{"formula": "hexagonal YMnO3", "sg": "P63cm, no. 185", "xc": "revPBE", "magnetization M [Bohr magnetons per atom]": 0.27, "measured": "YMnO3 (hexagonal, P63cm): saturation moment per atom = 0.04 μB (in a saturating field, average per Mn over oxygen-deficient strained film on Al2O3 with coexisting ferromagnetic and antiferromagnetic regions, SQUID magnetometry)"}